Simulation summary

| compound | symmetry | system | functional | result |
|---|---|---|---|---|
| Na2Re2AsP | P4mm | Se dopant on a P site, (001)-oriented, in-plane biaxial strain of +3%, 1 of 4 sites doped | GGA-PBE | lattice parameter a 4.085 Å; c-axis lattice parameter 7.060 Å; avg. dopant–NN distance (4 neighbors) 2.549 Å; relative change in mean atomic volume 0.393 % |
| FeNiSn2 | P6/mmm | - | GGA-PBE | net spin moment 0.52 μ_B/atom |
| Ba2NbRuO6 | Fm-3m | - | GGA-PBE | E_form -2.41 eV per atom |
| ordered TiGe0.5Si1.5(100) | C2 | film thickness 4.2 Å | GGA-PBE | average distance from each atom to its closest neighbor 2.468 Å; z_max − z_min of the slab's atomic positions 2.535 Å; minimum atomic pair distance r_min 2.418 Å |